[r2SCAN] interstitial hydrogen in amorphous indium gallium zinc oxide (In:Ga:Zn = 2:2:1), N = 168 atoms, sample 8, EF − E_CBM = 0, with respect to ½H2 (remark: a learned potential made the glass; not checked against measurements): formation energy at the most stable site in charge state +1 = -1.10 eV, formation energy at the most stable site in charge state -1 (hydride only at charge -1) = 0.81 eV, defect formation energy at the lowest-energy site (q = -1, OH beside two trapped electrons) = 0.47 eV
[HISS] H_i in a-In-Zn-O (In:Zn = 2:1), N = 168 atoms, sample 5, EF − E_CBM = 0, with respect to ½H2 (remark: a learned potential made the glass; not checked against measurements; the trap may ionise in a larger cell; includes a lasting rearrangement of the glass): defect formation energy at the lowest-energy site (q = -1, OH beside two trapped electrons) = 0.34 eV
[r2SCAN] a-InGaZnO4 with interstitial H, N = 168 atoms, sample 4, EF − E_CBM = 0, with respect to ½H2 (remark: a learned potential made the glass; not checked against measurements; the trap may ionise in a larger cell; includes a lasting rearrangement of the glass): defect formation energy at the lowest-energy site (q = -1, OH beside two trapped electrons) = 0.34 eV
[r2SCAN] H_i in a-In-Ga-O (In:Ga = 3:1), N = 180 atoms, sample 3, EF − E_CBM = 0, with respect to ½H2 (remark: a learned potential made the glass; not checked against measurements; the trap may ionise in a larger cell): defect formation energy at the lowest-energy site (q = -1, OH beside two trapped electrons) = 0.93 eV
[HSE06] a-Ga2O3 with interstitial H, averaged over samples, Fermi level at EC, chemical potential from ½H2 (remark: a learned potential made the glass; not checked against measurements): formation energy at the most stable site in charge state +1 = -0.19 eV, formation energy at the most stable site in charge state -1 (hydride only at charge -1) = 0.12 eV
[HSE06 (relaxed in HSE06)] H_i in a-Ga-Zn-O (Ga:Zn = 1:5), N = 150 atoms, sample 7, EF − E_CBM = 0, with respect to ½H2 (remark: a learned potential made the glass; not checked against measurements; includes a lasting rearrangement of the glass): defect formation energy at the lowest-energy site (q = -1, OH beside two trapped electrons) = -0.09 eV
[HSE06 (relaxed in HSE06)] O vacancy in amorphous In–Ga–Zn–O with a cation ratio In:Ga:Zn of 5:1:6, N = 162 atoms, sample 7, EF − E_CBM = 0, with respect to ½O2 (remark: a learned potential made the glass; not checked against measurements): formation energy at the most stable site in charge state 0 = 2.34 eV
[HSE06 (relaxed in HSE06)] interstitial H in amorphous In-Zn oxide (In:Zn = 1:2), 156-atom sample no. 1, Fermi level at the conduction band minimum, against ½H2 (remark: a learned potential made the glass; not checked against measurements; includes a lasting rearrangement of the glass): defect formation energy at the lowest-energy site (q = -1, OH beside two trapped electrons) = 0.60 eV